First-principles data

With HSE06, we obtain for La₄Bi₂S₉ [Pnma, orthorhombic] a calculated least direct gap of 1.70 eV, a calculated band gap with spin-orbit coupling of 1.65 eV and a calculated least direct gap with spin-orbit coupling of 1.65 eV.